{"formula": "Sn3Se2I2", "sg": "C2/m", "xc": "hybrid DFT (HSE06)", "calculated band gap E_g [eV]": 0.9}
{"formula": "InAl3P2Sb2", "sg": "Cm, #8", "case": "[010]–[001] shear strain: +0.75%", "xc": "hybrid DFT (HSE06)", "lowest optical phonon frequency at Γ (imaginary shown as negative) [cm⁻¹]": 49.56}
{"formula": "TiCoPtCu", "sg": "F-43m, #216", "xc": "EAM (force field)", "elastic modulus C11 [GPa]": 108.2, "elastic modulus C12 [GPa]": 150.8, "elastic modulus C44 [GPa]": 67.94}
{"formula": "ScZrZn", "sg": "P4/nmm, #129", "xc": "r2SCAN+D3(BJ)-ATM", "electronic density of states near the Fermi level (within about 0.2 eV) [states/eV per atom]": 0.889}
{"formula": "TaMo", "sg": "Cmme, #67", "xc": "r2SCAN+SOC", "formation enthalpy [eV/atom]": -0.1}
{"formula": "Sc2Y", "sg": "P6/mmm, #191", "xc": "DFT (r2SCAN)", "electronic density of states near the Fermi level (within about 0.2 eV) [states/eV per atom]": 2.048, "⟨v_F⟩ [10⁵ m/s]": 2.052, "ħω_p (directional average) [eV]": 3.141, "intraband plasma energy for polarisation parallel to the basal plane [eV]": 2.870, "c-axis unscreened plasma energy [eV]": 3.622, "directionally averaged resistivity–mean free path product [10⁻¹⁶ Ω m²]": 11.59}
{"formula": "LaMnRuP2", "sg": "I-4m2", "xc": "MS0", "calculated band gap E_g [eV]": 0.0}
{"formula": "CdPbGeO4", "sg": "Pmc2_1, #26", "xc": "DFT (PBEsol)", "compression modulus [GPa]": 67}